Simulation summary

* gas-phase reaction of IrCl(CO)3 with HN(CH3)2 to form Ir(N(CH3)2)(CO)3 by proton transfer and HCl elimination: r2SCAN-D4//ωB97X-D3(BJ) (remark: the same calculation in ωB97M-V missed its lab check on transition metals' reaction enthalpies) reaction enthalpy at 298 K 75.4 kJ/mol